r2SCAN+rVV10 run on ordered Rb0.5Na0.25Li0.25YbI3 (C2/m, monoclinic) finished: density = 4.77 g cm⁻³, E_compound − E_competing phases = 33 meV/atom, cohesive energy = 3.19 eV atom⁻¹
r²SCAN run on Cs2NaGdH2F4 (P-3m1, trigonal) (remark: the magnetic order is undecided) finished: maximum local magnetic moment = 6.84 μB, saturation magnetization = 0.43 T, FM stabilisation energy against the most favourable competing order = 0.0 meV per magnetic atom